Compound; Symmetry; Theory; Result
ordered Ge0.25Si0.75; P2/m, No. 10; PET-OMAD-S (machine-learned potential); "Voigt–Reuss–Hill shear modulus 47.79 GPa; VRH Young's modulus 120.1 GPa; ν (Hill average) 0.257; H_V (empirical estimate) 7.217 GPa; longitudinal acoustic velocity (polycrystalline average) 6.798 km s⁻¹; polycrystalline shear wave velocity 3.889 km s⁻¹"
platinum iridium silicide PtIrSi; F-43m, No. 216; PET-OMAD-S (machine-learned potential); "Voigt–Reuss–Hill shear modulus 87.69 GPa; VRH Young's modulus 234.8 GPa; elastic stiffness coefficient c11 444.1 GPa; elastic stiffness coefficient c12 142.8 GPa; elastic stiffness coefficient c44 60.06 GPa; ν (Hill average) 0.339"
Y4ScInN6; Pm; PET-MAD-S 1.6 (machine-learned potential); "Voigt–Reuss–Hill shear modulus 102.5 GPa; VRH Young's modulus 252.8 GPa; highest zone-center phonon frequency of the computed cell 600.0 cm⁻¹; Sc5InN6–Y5InN6 mixing energy (P2/m endmembers as reference) 31.38 meV/atom; ν (Hill average) 0.233; longitudinal acoustic velocity (polycrystalline average) 7.018 km s⁻¹"
MgGeP2; I-42d, No. 122; DFT-PBEsol; "Voigt–Reuss–Hill shear modulus 30.29 GPa; VRH Young's modulus 79.23 GPa; elastic stiffness coefficient c11 106.0 GPa; elastic stiffness coefficient c12 51.08 GPa; elastic stiffness coefficient c13 57.68 GPa; elastic stiffness coefficient c33 78.62 GPa"
Cd5Hg2S6Se; Imm2, No. 44; Stillinger-Weber (force field); "Voigt–Reuss–Hill shear modulus 34.45 GPa; VRH Young's modulus 87.03 GPa; ν (Hill average) 0.263; longitudinal acoustic velocity (polycrystalline average) 4.305 km s⁻¹; polycrystalline shear wave velocity 2.441 km s⁻¹; Debye temperature Θ_D from the average sound velocity 275.1 K"
InAu2AsS4; P1, No. 1; PET-OMat-S+D3(BJ) (machine-learned potential); "Voigt–Reuss–Hill shear modulus 8.94 GPa; VRH Young's modulus 23.47 GPa; ν (Hill average) 0.313; longitudinal acoustic velocity (polycrystalline average) 2.297 km s⁻¹; polycrystalline shear wave velocity 1.198 km s⁻¹; Debye temperature Θ_D from the average sound velocity 138.9 K"
RbAuSeSO8; P1; DFT-PBEsol; "Voigt–Reuss–Hill shear modulus 7.10 GPa; VRH Young's modulus 17.99 GPa; highest zone-center phonon frequency of the computed cell 1274 cm⁻¹; RbAuS2O8–RbAuSe2O8 mixing energy (P-1 endmembers as reference) 1.594 meV/atom; ν (Hill average) 0.267; longitudinal acoustic velocity (polycrystalline average) 2.226 km s⁻¹"
Cu2CdSnSe3Te; Cm; DFT (LDA); "Voigt–Reuss–Hill shear modulus 22.78 GPa; VRH Young's modulus 61.03 GPa; ν (Hill average) 0.340; longitudinal acoustic velocity (polycrystalline average) 3.936 km s⁻¹; polycrystalline shear wave velocity 1.940 km s⁻¹; Debye temperature Θ_D from the average sound velocity 222.4 K"
hafnium molybdenum nitride Hf2MoN; Immm, No. 71; SevenNet-l3i5 (machine-learned potential); "Voigt–Reuss–Hill shear modulus 63.30 GPa; VRH Young's modulus 170.6 GPa; ν (Hill average) 0.348; longitudinal acoustic velocity (polycrystalline average) 4.712 km s⁻¹; polycrystalline shear wave velocity 2.277 km s⁻¹; Debye temperature Θ_D from the average sound velocity 303.1 K"
Ba2MgS3; Immm; DFT-PBEsol; "Voigt–Reuss–Hill shear modulus 22.85 GPa; VRH Young's modulus 59.41 GPa; ν (Hill average) 0.300; longitudinal acoustic velocity (polycrystalline average) 4.446 km s⁻¹; polycrystalline shear wave velocity 2.377 km s⁻¹"
Cd2SiGePSbAs2; P1, No. 1; SevenNet-l3i5 (machine-learned potential); "Voigt–Reuss–Hill shear modulus 17.15 GPa; VRH Young's modulus 46.24 GPa; highest zone-center phonon frequency of the computed cell 420.4 cm⁻¹; Cd2Si2PSbAs2–Cd2Ge2PSbAs2 mixing energy (C2 endmembers as reference) -4.198 meV/atom; ν (Hill average) 0.348; longitudinal acoustic velocity (polycrystalline average) 3.851 km s⁻¹"
LaRh2GeP; I4mm; PET-OMAD-S (machine-learned potential); "Voigt–Reuss–Hill shear modulus 67.98 GPa; VRH Young's modulus 173.4 GPa; elastic stiffness coefficient c11 218.3 GPa; elastic stiffness coefficient c12 102.1 GPa; elastic stiffness coefficient c13 90.62 GPa; elastic stiffness coefficient c33 168.5 GPa"